Calculated properties

formula; space group; case; theory; remark; quadrupole coupling eQVzz/h of ⁹¹Zr [MHz]; net spin on the atom (in its Voronoi cell) [electrons]
monoclinic ZrO2; P21/c; Cl on O's site, charge +2, spin 1/2, on the O site with 3 Zr at a mean 2.09 Å, about C1 symmetry, nucleus: Zr with 6 O at 2.03 to 2.20 Å and 1 Cl at 2.48 Å, 4.2 Å from the atom with the most spin; PBEsol on HSE06 geometries; this charge is never the stable one; -28.6; 0.000
ordered Hf0.5Zr0.5O2; Pc; vacancy–carbon defect pair (V(O)–C(O)), polar orthorhombic phase, Hf and Zr in alternate (001) planes, charge +1, spin 1/2, on the O site with 2 Hf and 2 Zr at a mean 2.19 Å and the O site with 2 Hf and 2 Zr at a mean 2.19 Å, about C1 symmetry, nucleus: Zr with 6 O at 2.06 to 2.37 Å and 1 C at 2.45 Å, 2.45 Å from the atom with the most spin; PBEsol on HSE06 geometries; this charge is never the stable one; -17.2; 0.037